{"compound": "2H-MoTe₂ (P63/mmc) with 12.5% of the Mo atoms replaced by V (1.6×10²¹ cm⁻³)", "system": "non-SOC calculation, bulk layered phase, ordered array of charge-neutral dopants, undoped lattice constants from r2SCAN+rVV10", "method": "HSE06 on r²SCAN+rVV10 geometries", "remark": "not checked against measurements; the valence band edge is ill-defined", "mean energy of the majority-spin V d level in the valence band above the valence band edge [eV]": -0.66, "bottom of the majority-spin V d level in the valence band (above the valence band edge) [eV]": -1.03, "majority-spin V d level top in the VB, measured from the VBM [eV]": -0.31, "filling fraction of the majority-spin V d level lying in the VB [%]": 100, "share on V of the majority-spin V d level in the valence band [%]": 30}